C (Fd-3m), S on C's site, charge +2 / DFT-HSE06 (remark: from a small supercell, whose images affect the defect strongly) / d_S–C (4 nearest C): 1.68 Å / force constant k of the S–C stretch (4 nearest C atoms): 20.3 eV/Å²